Simulation summary

Within DFT (r2SCAN), ordered Sr0.5Ca0.5AuZn (P-3m1, No. 164) is found to have an average volume per atom of 23.3 Å3/atom.